DFT results

| compound | symmetry | system | functional | cell volume per atom [Å³ per atom] |
|---|---|---|---|---|
| LiRhSe₂ | R-3m | - | DFT-LDA | 17.4 |
| tetragonal Mn₃Ga | - | - | DFT-LDA | 11.3 |
| Na₂Bi₂O₂SSe | P4mm | under uniaxial strain of +1.5% in the [001] direction | r2SCAN meta-GGA | 19.3 |
| MgScIrPb | F-43m | - | DFT (PBEsol) | 18.2 |